Within DFT-r2SCAN, CoPt₂Al₄ (R-3m) is found to have a density of 9.04 g/cm3, an energy above the convex hull of competing phases of 1 meV atom⁻¹, an E_coh of 5.27 eV per atom and a DOS(E_F) of 0.18 per eV per atom.